DFT results

monoclinic LiMgAuAl2O5 in #11 | r2SCAN with independent particles and HSE06's gap | spread of the absorption onset energy E_onset between polarisations: 1.14 eV | independent-particle electronic dielectric constant: 4.69 | theoretical maximum solar cell efficiency for a film 500 nm thick: 3.5 % | optical absorption coefficient α at 589 nm: 0.00 per μm
rhombohedral InGaSe2 in #160 | r2SCAN+rVV10 with independent particles and HSE06's gap | spread of the absorption onset energy E_onset between polarisations: 0.99 eV | independent-particle electronic dielectric constant: 7.52 | theoretical maximum solar cell efficiency for a film 500 nm thick: 25.8 % | optical absorption coefficient α at 589 nm: 1.97 per μm
beta-BiFeO3 in #62, gap: HSE06, wavelength: 496, thickness: 200 | r2SCAN+U with independent particles and HSE06's gap | spread of the absorption onset energy E_onset between polarisations: 0.14 eV | optical absorption coefficient α at 496 nm: 0.00 per μm | theoretical maximum solar cell efficiency for a film 200 nm thick: 3.0 % | independent-particle electronic dielectric constant: 6.69 | Abbe number: 11.4
triclinic YZr5O12 in #1 | r2SCAN with independent particles and HSE06's gap | spread of the absorption onset energy E_onset between polarisations: 0.07 eV | independent-particle electronic dielectric constant: 4.77 | theoretical maximum solar cell efficiency for a film 30 nm thick: 5.8 % | optical absorption coefficient α at 589 nm: 0.00 per μm
triclinic AlCr12Rh7O48 in #1 | r2SCAN+U with independent particles and r2SCAN+U's gap | spread of the absorption onset energy E_onset between polarisations: 0.07 eV | independent-particle electronic dielectric constant: 9.19 | optical absorption coefficient α at 589 nm: 35.23 per μm | theoretical maximum solar cell efficiency for a film 30 nm thick: 16.8 %
monoclinic KHI2 in #14, gap: HSE06, wavelength: 589, thickness: 500 | r2SCAN with independent particles and HSE06's gap | spread of the absorption onset energy E_onset between polarisations: 0.16 eV | optical absorption coefficient α at 589 nm: 0.00 per μm | theoretical maximum solar cell efficiency for a film 500 nm thick: 0.0 % | independent-particle electronic dielectric constant: 3.22 | Abbe number: 19.6
trigonal GaSbHBr in #156 | r2SCAN with independent particles and HSE06's gap | spread of the absorption onset energy E_onset between polarisations: 2.42 eV | independent-particle electronic dielectric constant: 6.52 | theoretical maximum solar cell efficiency for a film 500 nm thick: 32.4 % | optical absorption coefficient α at 589 nm: 11.49 per μm
tetragonal LiInF2 in #140, gap: HSE06, wavelength: 589, thickness: 500 | r2SCAN+rVV10 with independent particles and HSE06's gap | spread of the absorption onset energy E_onset between polarisations: 1.72 eV | theoretical maximum solar cell efficiency for a film 500 nm thick: 33.0 % | independent-particle electronic dielectric constant: 5.86
rhombohedral Dy6H8S5 in #166 | r2SCAN+rVV10 with independent particles and HSE06's gap | spread of the absorption onset energy E_onset between polarisations: 0.69 eV | independent-particle electronic dielectric constant: 6.83 | theoretical maximum solar cell efficiency for a film 500 nm thick: 18.3 % | optical absorption coefficient α at 589 nm: 0.53 per μm
Zn3ZrTi2N6 in P31m, gap: HSE06, wavelength: 589, thickness: 500 | r2SCAN with independent particles and HSE06's gap | spread of the absorption onset energy E_onset between polarisations: 0.32 eV | optical absorption coefficient α at 589 nm: 0.00 per μm | theoretical maximum solar cell efficiency for a film 500 nm thick: 4.8 % | independent-particle electronic dielectric constant: 8.27
orthorhombic Ra2CuO3 in #71 | r2SCAN+U with independent particles and r2SCAN+U's gap | spread of the absorption onset energy E_onset between polarisations: 1.16 eV | independent-particle electronic dielectric constant: 6.09 | optical absorption coefficient α at 589 nm: 6.87 per μm
triclinic Mg3CdZn4Si6As12S2 in #1, gap: own, wavelength: 589, thickness: 500 | r2SCAN with independent particles and r2SCANh's gap | spread of the absorption onset energy E_onset between polarisations: 0.07 eV | optical absorption coefficient α at 589 nm: 0.00 per μm | theoretical maximum solar cell efficiency for a film 500 nm thick: 11.2 % | independent-particle electronic dielectric constant: 8.48